AuC2N3 (space group Cmcm) by MS1 -> conduction-band effective mass 0.26 m0
BeCd6SeTe6 (space group R3m) by r2SCAN -> conduction-band effective mass 0.12 m0
BaCaOS (space group P63mc) by r²SCAN+D3(BJ)-ATM -> conduction-band effective mass 0.38 m0
K5PS (space group P4/mmm) by r2SCAN -> conduction-band effective mass 0.26 m0
ordered Sc0.4In0.2Al0.4N (space group C2/m) by r²SCAN+D3(BJ)-ATM -> conduction-band effective mass 0.58 m0
BaSrSbF (space group P4/nmm) by r2SCAN -> conduction-band effective mass 1.05 m0
vacancy-ordered double perovskite rubidium hexabromotellurate (space group Fm-3m), lattice parameters set to Cs2TeBr6 values by rSCAN -> conduction-band effective mass 0.45 m0
InGaGe2O7 (space group Imma) by PBEsol -> conduction-band effective mass 0.19 m0